Computed values

HSE06 hybrid DFT predicts that Sb substituting for Se in RbLiZnSe2 [I-4m2] (1 in 18) has a calculated widest gap near the Fermi level of 1.292 eV, a calculated gap between filled and empty levels of 1.292 eV, a net spin moment of the cell of 1 μB and a largest spin moment on one atom of 0.355 μB.